First-principles data

Q: What does PBEsol give for InAlP2 (I-42d)?
A: The V/N is 22.7 Å³ per atom.